First-principles data

- AgCrP2Se6 (space group No. 5): r2SCAN + SOC orbital moments (spins along [0.31 0 1], Cr) -0.008 μB, orbital moments (spins along b, Cr) 0.005 μB
- CrNiP (space group P-62m): r2SCAN + SOC orbital moments (spins along c, Cr) -0.004 μB, orbital moments (spins along c, Ni) 0.003 μB, orbital moments (spins along a, Cr) -0.010 μB, orbital moments (spins along a, Ni) 0.001 μB
- Nb2VSe2S4 (space group No. 156): r2SCAN + SOC orbital moments (spins along a, V) 0.005 μB
- Tl3CaMn2Cl9 (space group No. 164): r2SCAN + SOC orbital moments (spins along c, Mn) 0.005 μB, orbital moments (spins along a, Mn) 0.005 μB
- RhPd8Pt2 (space group C2/m): r2SCAN + SOC orbital moments (spins along [1 0 0.10], Rh) 0.116 μB, orbital moments (spins along [1 0 0.10], Pt) 0.157 μB, orbital moments (spins along [0.10 0 1], Rh) 0.129 μB, orbital moments (spins along [0.10 0 1], Pt) 0.165 μB
- Y6MnGa2 (space group No. 189): r2SCAN + SOC orbital moments (spins along c, Mn) 0.002 μB, orbital moments (spins along a, Mn) 0.005 μB
- SrNi2Cu (space group No. 166): r2SCAN + SOC orbital moments (spins along c, Ni) 0.024 μB, orbital moments (spins along a, Ni) 0.014 μB
- CoNi2 (space group No. 12): r2SCAN + SOC orbital moments (spins along [0.35 0 1], Co) 0.079 μB
- Mn3CrO8 (space group R-3m): r2SCAN + SOC orbital moments (spins along c, Mn) -0.014 μB, orbital moments (spins along c, Cr) -0.018 μB, orbital moments (spins along a, Mn) -0.012 μB
- CsGdW2O8 (space group No. 164): r2SCAN + SOC orbital moments (spins along c, Gd) 0.015 μB, orbital moments (spins along a, Gd) 0.015 μB
- Fe2Ni9Pd (space group No. 123): r2SCAN + SOC orbital moments (spins along c, Fe) 0.051 μB, orbital moments (spins along a, Fe) 0.053 μB
- CrSn2F6 (space group No. 2): r2SCAN + SOC orbital moments (spins along [1 0.27 −0.17], Cr) -0.034 μB, orbital moments (spins along [−0.14 0.80 1], Cr) -0.011 μB
- FePt2 (space group No. 63): r2SCAN + SOC orbital moments (spins along c, Fe) 0.081 μB, orbital moments (spins along b, Fe) 0.088 μB
- Na2GdYO4 (space group No. 119): r2SCAN + SOC orbital moments (spins along [110], Gd) 0.017 μB, orbital moments (spins along [1 −1 0], Gd) 0.017 μB
- Co3Pt (space group No. 25): r2SCAN + SOC orbital moments (spins along b, Pt) 0.084 μB, orbital moments (spins along c, Pt) 0.085 μB
- CoNi6Pd (space group No. 123): r2SCAN + SOC orbital moments (spins along c, Pd) 0.026 μB, orbital moments (spins along a, Pd) 0.023 μB